formula; system; method; remark; result
amorphous InGaZnO4 (a-InGaZnO4); O atom (neighbours Zn at 1.97 Å (which has 4 O), Zn at 2.03 Å (4 O), In at 2.11 Å (6 O), In at 2.19 Å (6 O)), defect-free, quenched sample 1, 1 eV broadening, energy scale calibrated to ZnO's measured peak; LAK with a full core hole on r2SCAN geometries; "such values missed their lab check; a learned potential made the glass"; "leading-edge position of the O K-edge XAS at σ_abs = 0.25 Mb 531.47 eV; absorption-weighted mean photon energy ⟨E⟩ at the O K edge from 528 to 548 eV 538.62 eV; O K-edge XANES peak energy (peak 1 of 3) 533.7 eV; position of the 2nd of 3 oxygen K-edge absorption peaks 538.9 eV; hν at O K-edge XAS peak 3 of 3 542.3 eV"
non-crystalline In–Ga–Zn oxide with [In]:[Ga]:[Zn] = 5:1:3; O atom (neighbours Zn at 1.92 Å (which has 4 O), In at 2.04 Å (6 O), In at 2.06 Å (6 O)), defect-free, quenched sample 4, 1 eV broadening, energy scale calibrated to ZnO's measured peak; r2SCAN with a full core hole; "such values missed their lab check; a learned potential made the glass"; "leading-edge position of the O K-edge XAS at σ_abs = 0.25 Mb 531.43 eV; absorption-weighted mean photon energy ⟨E⟩ at the O K edge from 528 to 548 eV 538.49 eV; O K-edge XANES peak energy (peak 1 of 2) 533.0 eV; position of the 2nd of 2 oxygen K-edge absorption peaks 537.2 eV"
non-crystalline In–Ga–Zn oxide with [In]:[Ga]:[Zn] = 1:1:2; O atom (neighbours Zn at 1.94 Å (which has 4 O), Zn at 2.10 Å (5 O), In at 2.18 Å (5 O), In at 2.30 Å (6 O)), defect-free, quenched sample 3, 1 eV broadening, energy scale calibrated to ZnO's measured peak; r2SCAN with a full core hole; "such values missed their lab check; a learned potential made the glass"; "leading-edge position of the O K-edge XAS at σ_abs = 0.25 Mb 531.44 eV; absorption-weighted mean photon energy ⟨E⟩ at the O K edge from 528 to 548 eV 537.99 eV; O K-edge XANES peak energy (peak 1 of 2) 532.7 eV; position of the 2nd of 2 oxygen K-edge absorption peaks 538.0 eV"
non-crystalline In–Ga–Zn oxide with [In]:[Ga]:[Zn] = 1:2:1; O atom (neighbours Ga at 1.82 Å (which has 4 O), Zn at 1.92 Å (4 O), Zn at 1.93 Å (4 O)), defect-free, quenched sample 2, rearranged to a lower form, 1 eV broadening, energy scale calibrated to ZnO's measured peak; LAK with a full core hole on r2SCAN geometries; "such values missed their lab check; a learned potential made the glass"; "leading-edge position of the O K-edge XAS at σ_abs = 0.25 Mb 532.24 eV; absorption-weighted mean photon energy ⟨E⟩ at the O K edge from 528 to 548 eV 538.79 eV; O K-edge XANES peak energy (peak 1 of 4) 534.3 eV; position of the 2nd of 4 oxygen K-edge absorption peaks 537.3 eV; hν at O K-edge XAS peak 3 of 4 541.1 eV; energy of the 4th of 4 peaks in the oxygen K-edge X-ray absorption spectrum 546.3 eV"
non-crystalline In–Ga–Zn oxide with [In]:[Ga]:[Zn] = 10:1:1; random O atom, defect-free; LAK with a full core hole on r2SCAN geometries; "such values missed their lab check; a learned potential made the glass"; "⟨E_onset⟩ of the O K edge (mean of 32 sites, σ_abs = 0.25 Mb, broadening 1 eV, aligned to exp. ZnO peak) 531.43 eV; minimum O K-edge absorption onset over 32 sites (cross-section threshold 0.25 Mb, 1 eV broadening, calibrated to the measured ZnO peak) 530.81 eV; O K-edge XANES onset energy (maximum across 32 sites, 0.25 Mb cross-section criterion, 1 eV broadening, energy scale aligned with the measured ZnO peak) 532.26 eV; O K-edge NEXAFS onset scatter (1σ, N = 32 sites) 0.41 eV; average O K-edge XAS onset for the 3 atoms with 2 In and 1 Ga nearest neighbors (σ_abs = 0.25 Mb, 1 eV broadening, calibrated against the measured peak of ZnO) 531.53 eV; average K-edge X-ray absorption threshold of the 9 oxygen sites bound to 3 In, taken where the cross section reaches 0.25 Mb with 1 eV broadening and calibration against the measured peak of ZnO 531.10 eV"